Calculations on Au5GaSn4 in P1 with r2SCAN yield a DOS at E_F with SOC of 0.37 per eV per atom.